DFT results

DFT-r2SCAN predicts that Ta3NbRu2 (P1) has a volume of 17 Å³ per atom.
PBEsol+SOC gives Co₂PdGeSi₂ (P4/mmm, no. 123) (at 12 GPa) (remark: doubtful: the result may owe much to the strain of another method's geometry) a density of states within about 0.2 eV of the Fermi level of 0.595 states/eV per atom.